Calculated properties

ωB97M-V/SMD//B3LYP-D4 run on neutral Ga–P bond hydrolysis in Ga(OH)2(H2O)–PH2 (GaP cluster model) in water, 1 further explicit water, in pure water, hydrolysis (remark: this method missed its lab check; the change with temperature is unreliable; the metal has fewer neighbors than in many solids, so may react far more easily than its film; the metal may hold too few waters; ωB97M-V's barriers on metals are below measured ones) finished: effective activation Gibbs energy at 80 °C (maximum rise above the lowest preceding minimum, reactants included) = 83.8 kJ/mol, log10 of the Eyring rate constant per bond (s⁻¹) in pure water at 80 °C = 0.5, effective activation Gibbs energy at 160 °C (maximum rise above the lowest preceding minimum, reactants included) = 96.2 kJ/mol, log10 of the Eyring rate constant per bond (s⁻¹) in pure water at 160 °C = 1.4